Simulation summary

| Crystal | Space group | Theory | Atomic volume [A^3/atom] |
|---|---|---|---|
| In6 Mg2 Sr1 | Immm, No. 71 | r2SCAN | 28 |